DFT results

tetragonal Ag2FeF6 [P42/mnm, #136]
functional: r2SCAN meta-GGA
mean spins with what they induce (Fe): 3.98 μB

trigonal K3Li2RuF9 [P-3m1, #164]
functional: r2SCAN meta-GGA
mean spins with what they induce (Ru): 2 μB

monoclinic AgSbAsO6 [C2/c, #15]
functional: r2SCAN meta-GGA
mean spins with what they induce (Ag): 1 μB

orthorhombic K2MnS2 [Ibam, #72]
functional: r2SCAN meta-GGA
mean spins with what they induce (Mn): 4.81 μB